First-principles data

According to r²SCAN + SOC, K3SiH7 (C2/m) has a magnitude of the valence-band spin splitting of 0.00 meV, a valence-band spin-splitting constant of 0.00 eV Å, a magnitude of the conduction-band spin splitting of 0.00 meV and a CB spin-splitting coefficient α of 0.00 eV Å.
According to r²SCAN, HfFeSi₂ (Pnma) has an unscreened plasma energy of the conduction electrons of 2.03 eV, a smallest principal Drude plasma energy ħω_p of 0.93 eV, a lowest plasmon energy of 20.53 eV, an opaque-surface solar absorptance α_sol of 48 %, a fraction of daylight transmitted by a 10-nm-thick film of 16 % and a hyperbolic bandwidth of 0.00 eV.
At the r²SCAN level, CaRhPd2B (P4/mmm) shows a zz component of the Pd electric-field-gradient tensor in its principal axis system of -5.24 ×10²¹ V/m², a η of the EFG at Pd of 0.91, a magnitude of the Pd quadrupole coupling constant of 83.6 MHz, a max. NQR freq. (Pd) of 22.5 MHz, a zz component of the B electric-field-gradient tensor in its principal axis system of -0.38 ×10²¹ V/m² and a η of the EFG at B of 0.00.
According to r²SCAN, NiPdIn₂ (Fm3̄m) has an occupation n_3d per Ni atom of 9.0, a DOS-weighted average of E − EF over occupied Ni 3d states of -1.56 eV, an occupation n_4d per Pd atom of 9.4, a DOS-weighted average of E − EF over occupied Pd 4d states of -3.59 eV, an occupation n_5s per In atom of 1.0 and a DOS-weighted average of E − EF over occupied In 5s states of -6.75 eV.
According to r²SCAN, ThZnPN (R3̄m) has an electron mass m* in the basal (ab) plane of 0.76 m_e and an electron effective mass along c of 0.59 m_e.
According to r²SCAN, Pd5Au4In (P4/mmm) has an interband contribution to ε2 at 0.5 eV of 52, an interband contribution to ε2 at 0.75 eV of 38, an interband contribution to ε2 at 1 eV of 39, an interband contribution to ε2 at 1.25 eV of 36, an interband contribution to ε2 at 1.5 eV of 27 and an interband contribution to ε2 at 2 eV of 15.
According to r²SCAN, YPt₂In₇ (I4/mmm) has a λ_dip (reflectance) of 630 nm and a reflectance at the dip of 60 %.
According to r²SCAN, Pd9Ag2Sn (P4/mmm) has an optical dielectric constant (real part, 633 nm) of -11 and an imaginary part of the dielectric function at 633 nm of 17.